DFT results

rev-vdW-DF2 run on surface step MoCl4* + Al* → MoCl3* + AlCl* on the (110) face of molybdenum (remark: this method missed its lab check; the saddle is only one stage's, and another may be higher; DFT didn't follow the whole path; the top lies below the separated reactants or products) finished: ETS − EIS, with the reactants adsorbed separately as the initial state = 0.56 eV
rev-vdW-DF2 run on surface step RuCl4* + Zn* → RuCl3* + ZnCl* on the (0001) face of ruthenium (remark: this method missed its lab check; the saddle is only one stage's, and another may be higher; a lower path, on which other bonds change too, may exist; DFT didn't follow the whole path) finished: ETS − EIS, with the reactants adsorbed separately as the initial state = 0.83 eV